{"formula": "Fe3Ni3Zn2C2", "sg": "Fmmm", "xc": "LDA", "remark": "doubtful: it includes the strain energy of another functional's geometry", "energy of mixing ΔE_mix (reference states: Fe3ZnC and Ni3ZnC, both in space group Pm-3m) [meV/atom]": 5.653}